compound & space group & method & energy of mixing from Ag2ZnSiS2Te2 and Ag2ZnSiS2Se2 in the Fmm2 structure [meV/atom] \\
\hline
monoclinic Ag$_{2}$ZnSiS$_{2}$TeSe & Cm & r2SCAN+SOC & -2.520 \\